First-principles data

Q: What does PET-MAD give for W4Mo (I4/m) (temperature: 1600)?
A: The mean α_L (300–1600 K) from uMLIP molecular dynamics is 6.0 ×10⁻⁶ K⁻¹ and the thermal expansion anisotropy (max − min over the cell axes) from 300 K to 1600 K in MD with a universal interatomic potential is 0.1 ×10⁻⁶ K⁻¹.